* CuZr3S6 [R-3], compare: mixture: PBE against the same mixture ΔE_PBE vs. competing-phase mixture 42 meV/atom
* NaAlCrF6 [Pc]: r2SCAN+U (remark: the magnetic order is undecided) largest site-resolved magnetic moment 3.16 μB, μ_0M_s 0.44 T, ferromagnetic stabilization energy relative to the lowest competing magnetic order 0.0 meV per magnetic atom